First-principles data

Calculations on C replacing O (C$_\text{O}$) in monoclinic hafnium dioxide (P2$_{1}$/c) (O site surrounded by 3 Hf atoms averaging 2.08 Å away, m$_{tot}$(q = +4) = 0 μB, m$_{tot}$(q = +3) = 1 μB, q = +4 not in its ground-state configuration) with DD-r2SCAN (remark: it has rearranged away from the named sites; the host also self-traps holes; such values missed their lab check) yield a vertical luminescence energy for valence-band hole capture, initial defect charge +3 of 1.33 eV and a vertical absorption energy for exciting a valence band electron to the defect at charge +4 of 4.18 eV.